Simulation summary

Calculations on Fe2AlO2(BO3) in Pbam with r2SCAN+U yield a net moment of 0.44 μB/atom.

With r²SCAN, we obtain for YAu2Ga2 in P4/nmm a wavelength (dip in reflectance) of 420 nm and a reflectance (dip in reflectance) of 44 %.